Crystal & Symmetry & Functional & Remark & Total magnetic moment per atom [μB/atom] \\
\hline
cubic SrPbFeTaO$_6$ & F$\bar{4}$3m & DFT-r2SCAN & not the ground state & 0.50 \\